DFT results

Crystal; Symmetry; System; Theory; Remark; Result; measured
TaWMoN3; P3; Ru substituting for Mo, 1 in 6; HSE06; doubtful: it includes the strain energy of another functional's geometry; substitution energy -0.38 eV; -
ordered SrSe0.8Te0.2; I4/m; (001) face, 9.4 Å thick film; r²SCAN; -; calculated smallest direct gap 2.656 eV; -
Sn2ZnCa4; R-3m; -; r²SCAN; -; "lattice constant a 5.335 Å; lattice constant c 26.08 Å"; -
Lu2O3 (lutetia); R-3c; (10-11) face, 9.2 Å thick film; HSE03; -; electron affinity 1.97 eV; Lu2O3 (Ia-3): electron affinity = 2 eV
SnCdPAs; I2_12_12_1; Si_{As} defect, substitution level 1/10; r2SCAN+D3(BJ); doubtful; substitution energy 1.61 eV; -
BiAgSTe; P4/nmm; Sn_{Bi} defect, substitution level 1/8; r²SCAN; -; density of states within about 0.4 eV of the Fermi level 0.379 states/eV per atom; -
CaMgIn; Pnma; neutral Ca-on-Mg antisite, 24-atom cell; r²SCAN; -; density of states within about 0.4 eV of the Fermi level 0.602 states/eV per atom; -
Y3O4Cl; Cmcm; S_{O} defect (site 1 of 3), substitution level 1/16; HSE06; -; "calculated widest gap near the Fermi level 4.967 eV; calculated gap between filled and empty levels 4.967 eV"; -
Pt2Ru3La8; P-1; Pt_{Ru}[0] defect (6-fold site), relative to the pure elements, supercell of 26 atoms; HSE06; doubtful: it includes the strain energy of another functional's geometry; formation energy -1.85 eV; -
TiHf2S6; -; V_{S}[0] defect in a sheet, relative to the pure elements, supercell of 36 atoms; SevenNet-l3i5 (machine-learned potential); -; formation energy 1.67 eV; -
Ti3Ru8Al5; I4mm; Sn substituting for Al (site 1 of 5), 1 in 10; HSE06; -; density of states within about 0.4 eV of the Fermi level 0.455 states/eV per atom; -
Al3CuAu2Hf3; P-62m; (10-10) face, 11.6 Å thick film; optPBE-vdW; -; work function 4.22 eV; -
Na3Ag3Mn3Te5S; P31m; middle pair; PBEsol+DMFT; not the ground state; "largest lasting moment of a d shell in the paramagnet 4.829 μB; largest instantaneous moment of a d shell 4.847 μB"; -
Sr2Ni3Pd3Sn; P1; -; PBEsol; -; "density of states within about 0.4 eV of the Fermi level 0.762 states/eV per atom; shear modulus (Hill average) 31.44 GPa; Young's modulus (Hill average) 85.20 GPa; highest zone-centre vibration of the computed cell 235.1 cm⁻¹; energy of mixing from Sr2Pd6Sn and Sr2Ni6Sn in the C2/m structure 12.02 meV/atom; Poisson's ratio (Hill average) 0.355"; -
C15 TiCo2; Fd-3m; Sc substituting for Co, 1 in 16; HSE06; -; density of states within about 0.4 eV of the Fermi level 0.869 states/eV per atom; -
HgNaSe; C2/m; Na_{Hg}[0] defect, 24-atom simulation cell; r2SCAN+D3(BJ); -; "net spin moment of the cell 1 μB; largest spin moment on one atom 0.300 μB"; -
C40 chromium disilicide; -; Bi_{Si} defect, substitution level 1/18; GAM; -; "net spin moment of the cell 0.935 μB; largest spin moment on one atom 0.270 μB"; -
LaGa3; C2/m; (100) surface, 10.9 Å film; r2SCAN+SOC; doubtful: it includes the strain energy of another functional's geometry; surface energy 0.92 J/m2; -
InAl3N2P2; P3m1; Si substituting for Al (site 2 of 3), 1 in 12; TM; -; density of states within about 0.4 eV of the Fermi level 0.192 states/eV per atom; -
enargite-type copper selenophosphate; -; S_{Se} defect (site 3 of 3), substitution level 1/16; HSE06; -; substitution energy -0.16 eV; -
SnPtO4; Cmmm; -; PBEsol; -; volume 11.5 Å³/atom; -
SrHSBr; P6_3mc; (11-20) face, 9.3 Å thick film; PBEsol; -; electron affinity 2.49 eV; -
Cd3ZnSSe2Te; Amm2; -; PET-OMAD-S (machine-learned potential); -; "shear modulus (Hill average) 16.83 GPa; Young's modulus (Hill average) 45.38 GPa; highest zone-centre vibration of the computed cell 244.0 cm⁻¹; energy of mixing from Cd4SSe2Te and Zn4SSe2Te in the Amm2 structure 38.56 meV/atom; Poisson's ratio (Hill average) 0.348; longitudinal speed of sound in a polycrystal 3.621 km/s"; -
PtV3N; C2/m; (100) face, 8.8 Å thick film; r2SCAN+SOC; -; density of states within about 0.2 eV of the Fermi level 0.881 states/eV per atom; -
Sr2OPo; P4/nmm; neutral Sr vacancy (10-fold site), 32-atom cell, from the pure elements; optB88-vdW; doubtful: it includes the strain energy of another functional's geometry; formation energy 6.10 eV; -
TaBiBa2O6; R-3; Rh_{Ta} defect, substitution level 1/4; PBEsol; -; "net spin moment of the cell 2 μB; largest spin moment on one atom 0.927 μB"; -
Ni3PdPtFe3; P4mm; Ag_{Pd} defect, substitution level 1/4; PBEsol; -; substitution energy 1.05 eV; -
Nb3Au2; I4/mmm; Lu substituting for Nb (next to 5 Au and 9 Nb), 1 in 15; vdW-DF; doubtful: it includes the strain energy of another functional's geometry; substitution energy -0.43 eV; -
Au5Ta; P-62m; -; PBEsol; -; formation energy -0.07 eV/atom; -
AgLaCaSe3; Cmcm; -; DD-RSH-CAM; -; "calculated widest gap near the Fermi level 2.564 eV; calculated gap between filled and empty levels 2.564 eV"; -
AsSeCl; P3m1; free-standing 2D crystal, 2-layer slab; rev-vdW-DF2; doubtful; ionization energy 4.85 eV; -
Sc3As2Se; C2/m; -; MS0; -; density of states within about 0.4 eV of the Fermi level 0.297 states/eV per atom; -